Computed values

r2SCAN with spin-orbit coupling predicts that Cs₂PtI₆ (Fm-3m) has a VB-edge spin splitting Δv from r2SCAN of 0.000 meV, a r2SCAN-calculated Rashba SOC parameter α of the VB edge of 0.00 eV Å, a r²SCAN spin-splitting energy ΔE at the CBM of 0.000 meV, a r2SCAN Rashba coefficient αR at the CBM of 0.00 eV Å and a r2SCAN VBM valley splitting of 0.000 meV.

r2SCAN with spin-orbit coupling predicts that KAcPoTe (P-6m2) has a VB-edge spin splitting Δv from r2SCAN of 0.000 meV, a r2SCAN-calculated Rashba SOC parameter α of the VB edge of 0.00 eV Å, a r²SCAN spin-splitting energy ΔE at the CBM of 0.000 meV, a r2SCAN Rashba coefficient αR at the CBM of 0.05 eV Å and a r2SCAN VBM valley splitting of 0.000 meV.